{"formula": "tetragonal BaCaLa2Ni", "sg": "#123", "xc": "DFT (r2SCAN)", "DOS at EF [per eV per atom]": 0.81}
{"formula": "W4Co2C", "sg": "Fd-3m", "xc": "DFT (r2SCAN)", "nearest-neighbour W–C distance [Å]": 2.12, "nearest-neighbour W–Co distance [Å]": 2.42}
{"formula": "rhombohedral MgIn2SnO6", "sg": "#146", "xc": "DFT (r2SCAN)", "energy spacing of the two uppermost valence bands [eV]": 0.00}
{"formula": "K(NH3)2Cl", "sg": "C2/c", "xc": "r²SCAN+rVV10", "nearest-neighbour N–H distance [Å]": 1.02, "nearest-neighbour H–Cl distance [Å]": 2.43, "nearest-neighbour K–N distance [Å]": 2.91}
{"formula": "ZrZn2", "sg": "P6/mmm", "xc": "DFT (r2SCAN)", "resistivity × MFP, worst axis [×10⁻¹⁶ Ω m²]": 12.2}
{"formula": "SrCu2Au3", "sg": "P6/mmm", "xc": "DFT (r2SCAN)", "remark": "metallic, and in good metals electrons carry most of the heat", "Pugh's ductility index (B/G)": 3.21, "speed of longitudinal sound waves [km s⁻¹]": 3.48, "transverse elastic wave velocity vt [km s⁻¹]": 1.63, "mean acoustic wave velocity [km s⁻¹]": 1.84, "θD [K]": 204, "minimal lattice thermal conductivity (k_min) [W/(m K)]": 0.52}
{"formula": "Mg6Sb5", "sg": "R-3c", "xc": "r²SCAN+rVV10", "dNN(Sb–Sb) [Å]": 2.83, "nearest-neighbour Mg–Sb distance [Å]": 2.84}
{"formula": "rhombohedral V3Fe4Zn", "sg": "#166", "xc": "DFT (r2SCAN)", "incompressibility [GPa]": 128}
{"formula": "tetragonal Ba2PdAu3Al4", "sg": "#115", "xc": "DFT (r2SCAN)", "lightness (L*)": 84, "CIELAB a*": -1, "colour coordinate b*": 5, "CIELAB chroma C*": 5}
{"formula": "wurtz-stannite Ag2CdGeS4", "xc": "r²SCAN shifted to the HSE06 gap", "a-axis refractive index at 589 nm": 2.56, "refractive index along the b axis at 589 nm": 2.77, "c-axis refractive index at 589 nm": 2.77}
{"formula": "orthorhombic VCuGaAl", "sg": "#47", "xc": "DFT (r2SCAN)", "nearest-neighbour Cu–Al distance [Å]": 2.63, "nearest-neighbour V–Ga distance [Å]": 2.63}
{"formula": "Fe(CF3SO3)2·6H2O", "sg": "P-1", "xc": "r²SCAN+U+rVV10", "E above hull [meV/atom]": 122, "mass per unit volume [g/cm^3]": 2.15}